Simulation summary

r2SCAN+D3(BJ)-ATM run on MoNbSe4, sheet finished: DOS within ~0.4 eV of E_F = 0.509 states/eV per atom
HSE03 run on RhScLaSi2 (I-4m2), neutral vacancy on the rhodium sublattice (V(Rh)), calculated in a cell of 25 atoms finished: DOS within ~0.4 eV of E_F = 0.350 states/eV per atom
r2SCAN+SOC run on Ti4TaC5 (I4/m), fluorine at the carbon position (F(C)) (next to 2 Ta and 4 Ti), 1 out of 15 finished: DOS within ~0.4 eV of E_F = 0.241 states/eV per atom
r2SCAN+rVV10 run on BiZnTi6 (Pm-3), lead at the bismuth position (Pb(Bi)), 1 out of 4 finished: DOS within ~0.4 eV of E_F = 1.288 states/eV per atom
HSE06 run on Ni3Ru3Mo2 (P-6m2), platinum at the ruthenium position (Pt(Ru)), 1 out of 9 finished: DOS within ~0.4 eV of E_F = 0.522 states/eV per atom
GFN1-xTB (tight binding) run on SnW3S4Se4 (Pm), chlorine at the sulfur position (Cl(S)) (site 1 of 4), 1 out of 8 finished: DOS within ~0.4 eV of E_F = 0.283 states/eV per atom
PBEsol run on AgAu5 (Cmmm) (remark: doubtful) finished: DOS within ~0.4 eV of E_F = 0.269 states/eV per atom
PBEsol run on MnIn3Mg2S8 (R-3m) finished: DOS within ~0.4 eV of E_F = 0.170 states/eV per atom, spin polarization around the Fermi energy = 65.45 %, largest local magnetic moment (spin contribution) = 3.651 Bohr magnetons
LDA run on Sn5Te7 (P-3m1), antimony at the tin position (Sb(Sn)) (site 3 of 3), 20% Sb substitution finished: DOS within ~0.4 eV of E_F = 0.500 states/eV per atom
r2SCAN+rVV10 run on Au2Ti (I4/mmm), nickel at the gold position (Ni(Au)), 1 out of 18 finished: DOS within ~0.4 eV of E_F = 0.523 states/eV per atom, spin polarization around the Fermi energy = 39.28 %, total spin moment per cell = 3.805 Bohr magnetons, largest local magnetic moment (spin contribution) = 0.446 Bohr magnetons
optPBE-vdW run on Ni2Ti3Si4 (C2/m), iron at the nickel position (Fe(Ni)), 1 out of 8 finished: DOS within ~0.4 eV of E_F = 0.586 states/eV per atom
HSE06 run on Ca2Au3Zn6 (P31m), neutral Au vacancy, 33-atom cell finished: DOS within ~0.4 eV of E_F = 0.364 states/eV per atom
PBEsol run on GeSiC (P1), neutral hydrogen interstitial (H(i)), calculated in a cell of 48 atoms finished: DOS within ~0.4 eV of E_F = 0.135 states/eV per atom
HISS run on Zr2Pt3Si4 (P21/c) finished: DOS within ~0.4 eV of E_F = 0.257 states/eV per atom
r2SCAN+SOC run on Co8WTa3 (P3m1), niobium at the tantalum position (Nb(Ta)) (next to 12 Co, 1 Ta and 3 W), 1 out of 9 finished: DOS within ~0.4 eV of E_F = 1.370 states/eV per atom
PBEsol run on ZnPdLa (Pnma), mercury at the zinc position (Hg(Zn)), 1 out of 8 finished: DOS within ~0.4 eV of E_F = 0.653 states/eV per atom
r²SCAN run on ordered W0.875Mo0.125 (R-3m), neutral vacancy on the molybdenum sublattice (V(Mo)), calculated in a cell of 32 atoms (remark: doubtful) finished: DOS within ~0.4 eV of E_F = 0.419 states/eV per atom
HSE06 run on Sr2Pd3P3 (Immm) finished: DOS within ~0.4 eV of E_F = 0.230 states/eV per atom
N12 run on Zr4PdAu (P4/mmm) finished: DOS within ~0.4 eV of E_F = 0.689 states/eV per atom
PBEsol run on Ti2W3N5 (P-6m2), neutral N vacancy (site 3 of 3), 40-atom cell finished: DOS within ~0.4 eV of E_F = 0.361 states/eV per atom
r²SCAN run on LaMn4Al8 (I4/mmm), neutral La interstitial, 26-atom cell (remark: not the ground state; doubtful) finished: DOS within ~0.4 eV of E_F = 0.506 states/eV per atom, spin polarization around the Fermi energy = -26.16 %, total spin moment per cell = 21.96 Bohr magnetons, largest local magnetic moment (spin contribution) = 3.253 Bohr magnetons
r2SCAN+D3(BJ) run on MoTiS4 (P-6m2), niobium at the titanium position (Nb(Ti)), 11.1% Nb substitution finished: DOS within ~0.4 eV of E_F = 0.270 states/eV per atom
HSE06 run on HgPd5P (P4/mmm), neutral vacancy on the mercury sublattice (V(Hg)), calculated in a cell of 28 atoms finished: DOS within ~0.4 eV of E_F = 0.325 states/eV per atom
r2SCAN+SOC run on BiY2O2 (I4/mmm) finished: DOS within ~0.4 eV of E_F = 0.131 states/eV per atom
SOGGA run on YRu2GeC (Cmcm) finished: DOS within ~0.4 eV of E_F = 0.597 states/eV per atom
optB88-vdW run on Au5Sb3 (Pmm2) (remark: doubtful) finished: DOS within ~0.4 eV of E_F = 0.346 states/eV per atom
LDA run on MgZrAuAg (F-43m), Ta substituting for Zr, 1 in 8 finished: DOS within ~0.4 eV of E_F = 0.463 states/eV per atom
TM run on In5CaO8 (F-43m) (remark: doubtful: the k-mesh, or the interpolation on it, may be too coarse) finished: DOS within ~0.4 eV of E_F = 0.101 states/eV per atom
PBEsol run on Cu3YO4 (Pm-3n), neutral oxygen interstitial (O(i)), calculated in a cell of 32 atoms finished: DOS within ~0.4 eV of E_F = 0.395 states/eV per atom
TM run on Pt2B (P63/mmc) finished: DOS within ~0.4 eV of E_F = 0.505 states/eV per atom
r²SCAN run on AlB2-type VB2 (P6/mmm), tellurium at the boron position (Te(B)), 2.08% Te substitution finished: DOS within ~0.4 eV of E_F = 0.431 states/eV per atom
r²SCAN run on TiMo5Pt2 (P-4m2), Nb substituting for Ti, 1 in 4 finished: DOS within ~0.4 eV of E_F = 0.981 states/eV per atom